Calculated properties

HSEsol predicts that LaSnO in P4/nmm has a computed Eg of 0.00 eV. r2SCAN+D3(BJ) predicts that a neutral sulfur interstitial in H₈CdC₄N₆S₄ in P1̄ (46-atom supercell) has a computed widest gap in the density of states around EF of 2.561 eV and a computed HOMO-LUMO gap of 2.561 eV.